Calculated properties

| Compound | Symmetry | System | Functional | Result |
|---|---|---|---|---|
| ZnCu4Hf | F-43m | uniaxially strained by -1.5% along [110] | SCAN | density of states within about 0.2 eV of the Fermi level 0.168 states/eV per atom |
| Ni4Pt3Co | P4/mmm | - | SevenNet-l3i5 (machine-learned potential) | volume 12.7 Å³ per atom |